Within r2SCAN meta-GGA, RhCoRu6Sc8 (space group Cmmm, no. 65) (uniaxial strain ∥ [010]: +4.5%) is found to have a distance from Ru to its farthest first-shell neighbor of 2.795 Å and an average Poisson strain of -1.123 %.